crystal & symmetry & case & functional & remark & result \\
\hline
hafnium oxide & #29 & N-Sc pair (N$_{O}$–Sc$_{Hf}$), energetically preferred configuration in each charge state & HSE06 hybrid DFT & not checked against measurements & defect relaxation volume in charge state +2 at E$_{F}$ = E$_{VBM}$ 3.8 Å^3; V$_{rel}$ (q = +2, E$_{F}$ = CBM) 6.6 Å^3; strain derivative of the defect formation energy, dE_f/dε, for biaxial tension in the (001) plane, q = +2, E$_{F}$ at the VBM -78 meV/%; dE_f/dε (uniaxial stress ∥ [100], tensile ε > 0, q = +2, E$_{F}$ = E$_{VBM}$) -4 meV/% \\
ordered Hf$_{0.5}$Zr$_{0.5}$O$_{2}$ & #7 & Ta-vacancy pair (Ta$_{Hf}$–V$_{O}$), ordered alloy, lowest-energy configuration for each charge state & r2SCAN meta-GGA & not checked against measurements & V$_{rel}$ (q = 0) -3.8 Å^3 \\